Computed values

According to r2SCAN, orthorhombic Ta7Si [Pmmm, #47] has an energy of formation of -0.21 eV/atom. According to r2SCAN+rVV10, orthorhombic Fr2RaSrBi2 [Pmc21, #26] has an energy of formation of -0.84 eV/atom.